Simulation summary

Crystal, Symmetry, System, Functional, Remark, Result
Ba2LaRuO6, R-3, -, r2SCAN, not the ground state; doubtful: two programs disagree under PBEsol, frequency of the lowest Γ-point optical mode (negative values denote imaginary frequencies) 37.40 cm⁻¹
MgHg2SSe2, P3m1, -, PET-OMat-S (machine-learned potential), -, frequency of the lowest Γ-point optical mode (negative values denote imaginary frequencies) -71.63 cm⁻¹
SnS2 (tin disulfide), Pbcn, -, MACE-MPA-0 (machine-learned potential), -, frequency of the lowest Γ-point optical mode (negative values denote imaginary frequencies) 38.93 cm⁻¹
rubidium scandium oxide (RbScO2), P4/nmm, -, PET-OMAD-S (machine-learned potential), -, frequency of the lowest Γ-point optical mode (negative values denote imaginary frequencies) 76.73 cm⁻¹; direction-averaged lattice contribution to the thermal conductivity at 300 K 5.028 W/(m·K); lattice thermal conductivity perpendicular to the c axis at 300 K 6.145 W/(m·K); lattice thermal conductivity parallel to c (300 K) 2.794 W/(m·K); orientation-averaged phonon thermal conductivity at 300 K for isotopically pure material 5.048 W/(m·K)
intermetallic Ni2In, Fd-3m, -, SevenNet-l3i5 (machine-learned potential), -, frequency of the lowest Γ-point optical mode (negative values denote imaginary frequencies) 47.97 cm⁻¹
MgZnHfTiN4, P2/m, "+2.4% biaxial strain in the (001) plane, other dimensions held", r2SCAN, -, frequency of the lowest Γ-point optical mode (negative values denote imaginary frequencies) -248.9 cm⁻¹
2H-indium arsenide, -, uniaxial [0001] strain of +1.6%, r2SCAN, -, frequency of the lowest Γ-point optical mode (negative values denote imaginary frequencies) 43.61 cm⁻¹
TiCuGaAl, Pmmm, on the lattice of HfCuGaAl, HSE06, -, frequency of the lowest Γ-point optical mode (negative values denote imaginary frequencies) 99.88 cm⁻¹
NiPd2In3, P-3m1, -, HSE12s, -, frequency of the lowest Γ-point optical mode (negative values denote imaginary frequencies) 65.46 cm⁻¹
potassium tin hydride (K2SnH6), Fm-3m, -, PBEsol, -, frequency of the lowest Γ-point optical mode (negative values denote imaginary frequencies) 114.9 cm⁻¹
gold copper indium oxide (AuCuIn2O4), P-6m2, at p = 4 GPa, HSE06, -, frequency of the lowest Γ-point optical mode (negative values denote imaginary frequencies) 33.50 cm⁻¹
intermetallic Cd3Ga2, P-3m1, lattice parameters set to Ag3Ga2 values, HSE06, -, frequency of the lowest Γ-point optical mode (negative values denote imaginary frequencies) 39.68 cm⁻¹
Sr3SSe2, P-3m1, -, PET-MAD-S 1.6 (machine-learned potential), -, frequency of the lowest Γ-point optical mode (negative values denote imaginary frequencies) 78.75 cm⁻¹
potassium scandium chloride (K3ScCl6), R-3, "uniaxial ε_[0001] = +2.4%, ε⊥ = 0", HSE06, -, frequency of the lowest Γ-point optical mode (negative values denote imaginary frequencies) 54.26 cm⁻¹
intermetallic TiTaWAl, Pmmm, -, HSE06, -, frequency of the lowest Γ-point optical mode (negative values denote imaginary frequencies) 108.0 cm⁻¹
Ga6P2As3Sb, P-4m2, -, GFN1-xTB (tight binding), -, frequency of the lowest Γ-point optical mode (negative values denote imaginary frequencies) 31.09 cm⁻¹
intermetallic LaNiCuGa, R3m, uniaxial [1-100] strain of -3%, MACE-MPA-0 (machine-learned potential), -, frequency of the lowest Γ-point optical mode (negative values denote imaginary frequencies) 70.16 cm⁻¹
magnesium cadmium oxide (Mg3CdO4), Cmmm, -, PBEsol, -, frequency of the lowest Γ-point optical mode (negative values denote imaginary frequencies) 150.2 cm⁻¹; mean electronic dielectric constant ε∞ 3.862; direction-averaged lattice contribution to the thermal conductivity at 300 K 8.354 W/(m·K); orientation-averaged phonon thermal conductivity at 300 K for isotopically pure material 8.566 W/(m·K); orientationally averaged refractive index in the long-wavelength limit 1.965
laitakarite (Bi4Se2S), -, at p = 3 GPa, rVV10, -, frequency of the lowest Γ-point optical mode (negative values denote imaginary frequencies) 32.89 cm⁻¹
monoclinic Ga2S3, Cc, -, PET-OMat-S (machine-learned potential), -, frequency of the lowest Γ-point optical mode (negative values denote imaginary frequencies) 76.37 cm⁻¹
intermetallic LaTi2Zn, P4mm, -, HSE06, -, frequency of the lowest Γ-point optical mode (negative values denote imaginary frequencies) 97.16 cm⁻¹
hexagonal GaTe, P63/mmc, +5.4% shear strain between [11-20] and [1-100], LDA, -, frequency of the lowest Γ-point optical mode (negative values denote imaginary frequencies) 16.29 cm⁻¹
BiSCl (bismuth sulfochloride), P21/m, -, MACE-MPA-0+D3(BJ) (machine-learned potential), -, frequency of the lowest Γ-point optical mode (negative values denote imaginary frequencies) 37.29 cm⁻¹
FrNa2AsO4, I-42m, -, PET-MAD-S 1.6 (machine-learned potential), -, frequency of the lowest Γ-point optical mode (negative values denote imaginary frequencies) 77.73 cm⁻¹